AlGa2InP3As (space group #8)
functional: DFT-PBE
Ga3AlP3As–In3AlP3As mixing energy (R3m endmembers as reference): 13.76 meV atom⁻¹